## SiTe2 [P-3m1]
vdW-DF-cx results
net moment: 0.0 μB/atom

## Fe3ErN4 [P4/mmm]
r2SCAN results
remark: 4f moments left out
net moment: 0.0 μB/atom

## Hf2GeN4 [Pmma]
HSE06 results
net moment: 0.0 μB/atom

## Ti3Zn2O8 [P2_1]
r2SCAN results
net moment: 0.0 μB/atom

## PdS2O7 [Cmcm]
vdW-DF-cx results
net moment: 0.0 μB/atom

## Pt7RuPr4 [R-3m]
r2SCAN results
remark: 4f moments left out
net moment: 0.0 μB/atom

## InCu6 [Imma]
r2SCAN results
net moment: 0.0 μB/atom

## Zn2BaS3 [Pmmm]
r2SCAN results
net moment: 0.0 μB/atom